At the r²SCAN+rVV10 level, P21/c HfO2 with Se substituting for 3.12% of the anions (Hf32O62Se2 supercell, zero stress) shows an average effective coordination number of Hf of 6.6, an average length of bonds to Hf of 2.137 angstrom, an average effective coordination number of O of 3.4, an average length of bonds to O of 2.135 angstrom, an average effective coordination number of Se of 3.4 and an average length of bonds to Se of 2.562 angstrom.
According to HSE06 on r²SCAN geometries, an O atom (bonded to 1 In and 2 Ga; 2.78 Å from the defect) at an O vacancy (charge 0; the missing O was bonded to 1 In, 2 Ga and 1 Zn; nearest metals In at 1.6 Å, Ga at 1.7 Å, Ga at 2.3 Å, Zn at 2.8 Å and Ga at 3.4 Å) in amorphous InGaZnO_x (In/Ga/Zn molar ratio 2/3/1) (remark: such values missed their lab check; a learned potential made the glass) has a ¹⁷O quadrupolar coupling constant C_Q of 3.86 MHz.
At the RPBE//r²SCAN+rVV10 level, the reaction Hf* + 4 F* + CF3COOH(g) → Hf vacancy + HfF3(CF3COO)(g) + HF(g) at a top Hf atom (originally bonded to 6 F; already out on the surface, 6.3 Å from its lattice site) on fluorinated monoclinic HfO2(-111), with 18.3 F per nm² (in a rebuilt form of the surface, 1.31 nm² cell) (remark: r2SCAN+rVV10 missed its lab check on which materials etch; the surface has many rebuilt forms, and lower ones may exist; the surface is metastable, as it has a lower form) shows an energy of the overall reaction per atom removed of 1.35 eV.
At the HSE06 ΔSCF on r²SCAN+rVV10 geometries level, a surface Ga atom (bonded to 3 O, and to C of the adsorbate; 0.1 Å above the adsorbate-free surface's top heavy atom) beside reacted GaMe3 (split into C2H6Ga (on O) and CH3 (on Ga)) on bare β-Ga2O3(010) (coverage 0.73 per nm²) (remark: its lab check passed, but had no case like this; the surface is metastable, as it has a lower form; its calibration, in a metal, may not carry over; other products may be lower) shows a Ga 2p3/2 core ionization energy (relative to the vacuum level of the surface with no adsorbate, calibrated using one experimental peak) of 1122.68 eV.
At the DD-PBE0 on HSE06 geometries level, Hg at the Ge position (Hg_Ge) in rutile germanium oxide in P42/mnm, #136 (charge -1, spin 1/2, about D2h symmetry, nucleus: Ge with 6 O at 1.85 to 1.90 Å, 3.45 Å from the atom with the most spin, mean of 4 alike) shows a germanium-73 quadrupole coupling constant (QCC) of 11.8 MHz and a Voronoi spin population of the atom of 0.000 electrons.
According to HSE06 (partly with r²SCAN force constants) + T-matrix and Boltzmann transport, interstitial Co in diamond cubic Si in Fd-3m (charge +1, 2 unpaired electrons, no free-carrier scattering) (remark: the same calculation in r2SCAN missed its lab check on dopants that give free carriers; leaves out scattering by the defect's spin or reorientation) has a κph (T = 300 K, n_def = 1 × 10¹⁷ cm⁻³) of 174 W/m·K, a phononic thermal conductivity at 300 K with 1 × 10¹⁸ defects per cubic centimeter of 171 W/m·K, a kL (300 K, defect conc. 1e19 cm⁻³) of 151 W/m·K, a κL at 300 K with 1 × 10²⁰ defects/cm³ of 94.6 W/m·K and a phonon thermal conductivity at 300 K and a defect density of 1 × 10²¹ cm⁻³ of 38.5 W/m·K.
At the HSE06 level, Co at the Al position (Co_Al) in corundum (aluminium oxide) (charge -1, spin 3/2, about C3 symmetry, nucleus: Al with 6 O at 1.81 to 1.99 Å, 3.18 Å from the atom with the most spin, mean of 3 alike) (remark: the isotropic part lacks core polarization) shows a smallest-magnitude principal component of A(²⁷Al) of -0.69 MHz, an aluminum-27 A-tensor principal value ranked second by magnitude of -0.85 MHz and a largest-magnitude principal value of the ²⁷Al hyperfine tensor of 1.00 MHz.
At the binary-encounter-Bethe (BEB) theory on G0W0 levels//ωB97X-D3(BJ) level, gaseous BMe(NEt2) (name: (diethylamido)(methyl)boron) (remark: this method missed its lab check) shows a peak electron-impact total ionization cross section (TICS) of 19.5 Å².
According to rev-vdW-DF2, the band of the bend of OH bonded to three Mo (the higher in wavenumber of 2 such; one mode per cell) at the reacting site before the step OH* → O* + H* (earlier: OH is adsorbed alone) on clean (110) surface of molybdenum (1.1 nm² surface cell) (remark: not checked against measurements) has a surface-normal component of the infrared intensity per cell of 0.0 km/mol.
According to HSE06 on r²SCAN geometries, an O atom (bonded to 3 In at 2.05 to 2.07 Å) in amorphous In2O3 (defect-free, quenched sample 5) (remark: such values missed their lab check; a learned potential made the glass) has a ¹⁷O quadrupolar coupling constant C_Q of 6.69 MHz.
At the HSE06 on r²SCAN geometries level, wurtzite CdS (P63mc) with Ga on 6.25% of the Cd sites (1.2×10²¹ cm⁻³) (periodic array of neutral dopants, at the undoped r2SCAN+rVV10 lattice, no spin-orbit coupling) (remark: not checked against measurements) shows a number of conduction-band electrons per donor of 1 and a calculated bandgap of the undoped material of 2.218 eV.
According to r²SCAN on r²SCAN+rVV10 geometries, a C atom (in C4F5; bonded to 2 C, and to O of the surface) of reacted hexafluorobutadiene (split into C4F5 (on O) and F (on Hf)) on aminated monoclinic HfO2(001), with 3.8 bridging NH2 and 3.8 bridging OH per nm² (coverage 0.95 per nm²) (remark: the surface is metastable, as it has a lower form; other products may be lower) has a Bader charge on C in the ground state of 0.86 e, a final-state partial charge on C from Bader analysis, including the charge of the core hole of -0.55 e and a Bader electron gain ΔN of the adsorbate in response to core ionization (overestimates the transferred charge) of 0.66.
According to DD-PBE0, Cl on O's site in amorphous Ga-Zn oxide (Ga:Zn = 1:1) (mean over sites) (remark: a learned potential made the glass; not checked against measurements; some of its traps are shallow in r2SCAN, and may ionise in a larger cell) has a transition level (+1/−1) below Ec of 0.41 eV.
According to PBEsol, randomly distributed substitutional Sn on Al sites in nickel monoaluminide in Pm-3m, #221 (25.0 defects per 100 lattice sites, i.e. 50% of the Al sublattice) (remark: the lattice partly rebuilt itself on relaxing; a cell changed shape, which a film might not allow) has a typical Al–Al NN distance of 2.82 angstrom, a typical shortest Al–Sn distance for each Al atom of 2.92 angstrom, a typical shortest Al–Ni distance for each Al atom of 2.42 angstrom, a typical Sn–Sn NN distance of 3.08 angstrom, a typical shortest Sn–Ni distance for each Sn atom of 2.55 angstrom and a typical Ni–Ni NN distance of 2.72 angstrom.
At the ωB97M-V//ωB97X-D3(BJ) level, the gas-phase abstraction reaction of F atoms with In(CH3)3 to give In(CH2)(CH3)2 and HF (remark: this method missed its lab check on activation energies; the saddle lies below the separated products) shows an activation enthalpy at 298 K relative to the separated reactants on the doublet surface of -160.6 kJ mol⁻¹.
According to rev-vdW-DF2, the reaction Al(C2H5)3* → Al(C2H5)2* + C2H5* on Al/Ir-terminated IrAl(110) precovered with 15.6 Ir per nm² (1.02 nm² cell) (remark: this method missed its lab check on clean surfaces' barriers; no saddle, as the path falls straight to the products) has a highest energy on the proposed pathway, relative to the vapor-phase reactant of -3.18 eV.